Crystal	Symmetry	Case	Theory	Remark	Result	experimental value
MoTiSi	Ima2, #46	-	PBE+rVV10L	doubtful: it includes the strain energy of another functional's geometry	formation enthalpy -0.57 eV/atom	-
GeSiO4	Pmn21	(100) surface, 8.4 Å film	MACE-MPA-0 (machine-learned potential)	-	surface energy γ 1.96 J/m²	-
In2Al2AsSb3	Amm2, #38	-	DFT-r2SCAN	-	K0 53 GPa	-
Ni2GeSi	-	(100) slab, t ≈ 9 Å, outermost Ge atoms replaced with Pd	DFT-PBEsol	-	WF 4.94 eV	-
MoW2S3Se3	Cm, #8	ultrathin sheet, 2-layer stack	PBE+D3(BJ)	doubtful	CBM depth below vacuum 4.19 eV	-
aluminium antimonide (AlSb)	-	Sn_{Sb} defect, site fraction 1/16	DFT-PBEsol	-	a-axis lattice constant 6.158 Å; mean distance between the dopant and its 4 nearest neighbours 2.638 Å; lattice volume change on a per-atom basis 0.110 %	-
zirconium boride (ZrB2)	Cmmm, #65	-	DFT-PBE	doubtful	c lattice constant 3.535 Å	-
Ga2In3P3As2	Imm2, #44	(010)-oriented surface, 8.1 Å thick layer	DFT (LDA)	-	surface energy γ 0.76 J/m²	-
tetragonal barium dioxide	-	(001)-oriented surface, 10.1 Å thick layer	DFT-r2SCAN	-	calculated smallest direct gap 2.890 eV	-
MnSc2Se4	I4_1/amd, #141	Sb_{Mn} defect, site fraction 1/4	DFT (LDA)	doubtful: it includes the strain energy of another functional's geometry	energy of substitution 1.11 eV	-
Bi2Fe2Rb	I4/mmm, #139	(101)-oriented surface, 10.5 Å thick layer	DFT-PBE	doubtful: it includes the strain energy of another functional's geometry	surface energy γ 0.54 J/m²	-
zinc-blende GaAs	F-43m	-	DFT-PBEsol	-	a-axis lattice constant 5.661 Å; ρ 5.296 g cm⁻³; average nearest-neighbor distance 2.451 Å; mean bond length at the As site for 4-fold coordination 2.451 Å	a = 5.653 Å (sphalerite, 298 K), density = 5.317 g/cm³ (zinc-blende, X-ray density from lattice constant)
ullmannite-type PdSbS	-	-	DFT-PBE	-	volume per atom 20.5 A^3/atom	-
Ni4MgCaO8	I-4, #82	-	r2SCAN0	-	largest local spin magnetic moment μ_spin 1.029 μ_B	-
Al5PAs4	Imm2, #44	(100)-oriented surface, 8.0 Å thick layer	RPBE	-	E_vac − E_VBM 5.22 eV	-
Si3Ge3N8	Pm	-	DFT-PBEsol	-	excess enthalpy over a mechanical mixture of P63/m Si3N4 and P63/m Ge3N4 12.80 meV atom⁻¹	-